DFT results

| compound | space group | functional | remark | formation energy [eV atom⁻¹] | experiment |
|---|---|---|---|---|---|
| RhRu | Pm-3m | rVV10 | doubtful | 0.48 | - |
| Rb2LiIrBr6 | P-3m1 | HSE | - | -1.36 | - |
| K2SrCdNiS4 | Cm | MACE-MPA-0 (machine-learned potential) | - | -1.01 | - |
| InAl2S3 | C2/m | HSE06+D3(BJ) | - | -0.89 | - |
| Cs5AuI4 | I4/mmm | LDA | - | -1.46 | - |
| Ca3Ag2Ga | Cmmm | LAK | doubtful: it includes the strain energy of another functional's geometry | -0.29 | - |
| Hf2PdCu3 | P4mm | GGA-PBEsol | - | -0.34 | - |
| In2Si2O7 | P2_1/c | r²SCAN | - | -2.51 | - |
| B5P3NSb | R3m | r²SCAN | - | 0.01 | - |
| NiWP2 | P63/mmc | LDA | - | -0.59 | - |
| SrZnIn2Sn | I4mm | HSE | doubtful: it includes the strain energy of another functional's geometry | -0.35 | - |
| ordered In0.5Al0.5Se | R3m | r²SCAN | - | -0.71 | - |
| RbNaTeI6 | P312 | LDA | - | -1.00 | - |
| Rb2O | P63/mmc | WC | doubtful: it includes the strain energy of another functional's geometry | -0.96 | Rb2O (Fm-3m): formation enthalpy -1.2 eV/atom (298 K) |
| PbB2SO2F2 | Cm | rVV10 | - | -2.09 | - |
| fluorite-type SnO2 | - | PBEsol+D3(BJ) | doubtful: it includes the strain energy of another functional's geometry | -1.64 | SnO2 (rutile, P42/mnm): formation enthalpy -138.8 kcal/mol |
| InAl4P5 | I-4 | r²SCAN | - | -0.67 | - |
| TiSi3C4 | Cm | r²SCAN | - | -0.25 | - |
| MgAg2SnTe4 | I-42m | r²SCAN | - | -0.38 | - |
| YSbSe | I4/mmm | HSE | - | -1.51 | - |
| CuSi | Pm-3m | HSE | doubtful: it includes the strain energy of another functional's geometry | 0.40 | - |
| ordered YRh2Al1.5Ga0.5 | Amm2 | rSCAN | doubtful: it includes the strain energy of another functional's geometry | -0.94 | - |
| Pb3HgS2Te2 | P3m1 | LDA | - | -0.23 | - |
| ScSbSe3 | P2_1/m | GGA-PBEsol | - | -0.96 | - |